crystal; space group; system; method; remark; result
NiPdGe; P4/nmm; (001)-oriented surface, 12.4 Å slab; PBE; -; density of states N(E) averaged over approximately E_F ± 0.2 eV 0.200 states/eV per atom
ZnNi4Zr; F-43m; Sc dopant on a Zr site, 1-in-4 replacement; PBEsol; -; "a-axis length 6.678 Å; mean distance between the dopant and its 16 nearest neighbours 2.797 Å; ΔV_atom/V_atom -0.274 %"
Ga2Te5 (digallium pentatelluride); I4/m; neutral vacancy on the Ga sublattice, supercell of 28 atoms, under tellurium-rich conditions; r2SCAN; -; formation energy 2.20 eV
TiS; -; (10-10) film, about 8 Å thick, with O for the outermost S; PBE; -; density of states N(E) averaged over approximately E_F ± 0.2 eV 1.052 states/eV per atom
ordered Zr0.5Ti0.5Si; Pmc21; -; PBEsol; without LO-TO splitting; ω_max(Γ) 439 cm-1
ordered Ba0.5Ca0.5SnO3; Fm-3m; -; PBE; -; conduction-band effective mass 0.17 m_e
B2AsSb; P3m1; (11-20)-oriented surface, 5.3 Å slab; PBEsol; doubtful: it includes the strain energy of another functional's geometry; γ_surf 1.21 J/m²
TiZr2N3; P-3m1; Fe dopant on a Ti site, 1-in-4 replacement; PBEsol; -; "a-axis length 3.162 Å; c-axis lattice parameter 7.627 Å; mean distance between the dopant and its 6 nearest neighbours 2.216 Å; ΔV_atom/V_atom 0.151 %"
NaZnSb (sodium zinc antimonide); -; slab cut parallel to the (100) plane, with a thickness of about 9 Å; PBE; -; calculated band gap 0.15 eV
SnPb4Se5; I4/mmm; (100)-oriented surface, 4.3 Å slab; PBEsol; -; ionization energy 4.67 eV
Sn2Ge6S3Se5; Pm; sheet, 2 layers; PBE; doubtful: the reference from which the result counts may be unsound; conduction band minimum below the vacuum level 3.72 eV
ordered AgAl0.5Ga0.5AsI; C2; (100)-oriented surface, 6.1 Å slab; PBEsol; -; "⟨d_NN⟩ 2.523 Å; vertical distance between the film's topmost and bottommost nuclei 5.891 Å; separation of the closest pair of atoms 2.371 Å"